{"formula": "copper ruthenium oxide (CuRu₃O₁₂)", "sg": "R3c", "xc": "r2SCAN+U", "Ru quadrupolar coupling magnitude [MHz]": 75.7, "Ru NQR frequency ν_NQR (highest line) [MHz]": 22.2}